DFT results

1. ordered W$_{0.25}$Mo$_{0.75}$GeSi (#99), neutral point defect V$_\text{Si}$ (next to 4 Ge, 5 Mo and 1 Si), 24-atom simulation cell, with respect to the elemental phases: GGA-PBE E$_{form}$ 2.30 eV
2. ordered Cd$_{0.5}$Zn$_{0.5}$S$_{0.5}$Se$_{0.5}$ (#156), neutral point defect Cd$_\text{Zn}$ (next to 1 S and 3 Se), 32-atom simulation cell, with respect to the elemental phases: PET-OMat-S (machine-learned potential) E$_{form}$ 0.32 eV